| crystal | space group | method | result |
|---|---|---|---|
| InGa2BN4 | Pm, No. 6 | PBE | mean atomic volume 11.0 Å³/atom |
| ordered Sn0.5Si0.5O2 | F-43m, No. 216 | PBE+U | average electron effective mass 0.47 mₑ |
| CaPd2Ge2 (calcium palladium germanide) | I4/mmm, No. 139 | PBEsol | density of electronic states g(E) within roughly 0.2 eV on either side of the Fermi level 0.514 states/eV per atom; Drude plasma energy ħω_p averaged over directions 5.372 eV; Drude ħω_p (ab-plane component) 5.213 eV; free-carrier plasma energy in the c direction 5.677 eV; direction-averaged resistivity scaling figure of merit (ρ_0λ) 11.00 10⁻¹⁶ Ω m²; resistivity–mean free path product in the basal plane 10.71 10⁻¹⁶ Ω m² |
| CaMnS3 (calcium manganese sulfide) | P6_3mc, No. 186 | MACE-MPA-0 (machine-learned potential) | formation energy -1.00 eV atom⁻¹ |